First-principles data

- triclinic Mg2Hg4Se3S3 (P1, #1): PET-OMat-S (machine-learned potential) ΔHf -0.5 eV per atom
- monoclinic KNaAl2Po3Te (C2, #5): hybrid DFT (HSE06) ΔHf -0.7 eV per atom
- Mg4Pt3AuAl2 (C2): optB88-vdW (remark: doubtful: it includes the strain energy of another functional's geometry) ΔHf -0.8 eV per atom
- SrMg2Ti2O7 (Imm2): r²SCAN+D3(BJ) (remark: doubtful: it includes the strain energy of another functional's geometry) ΔHf -3.3 eV per atom
- tetragonal Ba2Ca2InGa3Al4 (I4mm, #107): hybrid DFT (HSE06) ΔHf -0.4 eV per atom
- orthorhombic Ba6ZrSe5S3 (Fmm2, #42): vdW-DF3-opt1 ΔHf -2.0 eV per atom
- cubic SnS2 (Fd-3m, #227): HSE06+D3(BJ) (remark: doubtful: it includes the strain energy of another functional's geometry) ΔHf -0.6 eV per atom; vs observed: SnS2 (P-3m1): formation enthalpy = -153.6 kJ/mol (298 K)
- orthorhombic Cs2TlCl3 (Immm, #71): DFT-PBEsol ΔHf -1.7 eV per atom
- orthorhombic CsRbCaBrI3 (Imm2, #44): PET-MAD-S 1.6 (machine-learned potential) ΔHf -2.0 eV per atom
- orthorhombic MgGeZn2O4 (Pmm2, #25): r²SCAN+rVV10 ΔHf -1.7 eV per atom
- trigonal MgY2S3 (P-3m1, #164): TM ΔHf -1.9 eV per atom
- cubic Rb2LiBiCl6 (Fm-3m, #225): MACE-MPA-0 (machine-learned potential) ΔHf -1.7 eV per atom
- Ti2Pt3 (C2/m): DFT (LDA) (remark: doubtful: it includes the strain energy of another functional's geometry) ΔHf -0.9 eV per atom
- monoclinic Ga5P2AsBi2 (C2, #5): PET-OMat-S (machine-learned potential) ΔHf -0.2 eV per atom
- monoclinic Si5Se7 (C2/m, #12): DFT (LDA) (remark: doubtful: it includes the strain energy of another functional's geometry) ΔHf -0.2 eV per atom
- trigonal Mg2Al2S3Te2 (P-3m1, #164): MACE-MPA-0+D3(BJ) (machine-learned potential) ΔHf -1.0 eV per atom
- cubic NbSi (Fm-3m, #225): r²SCAN+rVV10 (remark: doubtful: it includes the strain energy of another functional's geometry) ΔHf -0.2 eV per atom
- Sr2MnPbTe4 (P2/m): DFT-PBEsol ΔHf -0.9 eV per atom
- monoclinic Hg2Te2Se3S (Cm, #8): DFT (LDA) (remark: doubtful: it includes the strain energy of another functional's geometry) ΔHf -0.1 eV per atom
- monoclinic CsInS2 (C2/c, #15): PET-MAD-S 1.6 (machine-learned potential) ΔHf -1.2 eV per atom
- orthorhombic W2MoPt (Pmmm, #47): optB88-vdW ΔHf 0.1 eV per atom
- Ba2AlGeP (P21/m): DFT (r2SCAN) ΔHf -0.9 eV per atom
- Tl2PtF6 (Fm-3m): hybrid DFT (HSE06) ΔHf -1.7 eV per atom
- tetragonal ScTiCu4Al2 (P4/mmm, #123): DFT (r2SCAN) ΔHf -0.4 eV per atom
- orthorhombic RuRh3 (Cmmm, #65): hybrid DFT (HSE06) ΔHf 0.0 eV per atom
- TiSiO4 (I41md): DFT (r2SCAN) ΔHf -3.0 eV per atom
- orthorhombic AgSn (Amm2, #38): PBEsol+D3(BJ) (remark: doubtful: it includes the strain energy of another functional's geometry) ΔHf 0.1 eV per atom
- K4BeBi2 (R-3m): PET-OMat-S (machine-learned potential) ΔHf -0.2 eV per atom
- Be2Zn2TeS3 (Cm): r²SCAN+D4 ΔHf -0.9 eV per atom
- tetragonal Zr7Au (P4/mmm, #123): hybrid DFT (HSE06) (remark: doubtful: it includes the strain energy of another functional's geometry) ΔHf 0.0 eV per atom
- HfSi6C2Ge5 (R3m): optB88-vdW (remark: doubtful: it includes the strain energy of another functional's geometry) ΔHf 0.2 eV per atom
- orthorhombic YLuRu4Ge2Si2 (Amm2, #38): r²SCAN+SOC ΔHf -0.8 eV per atom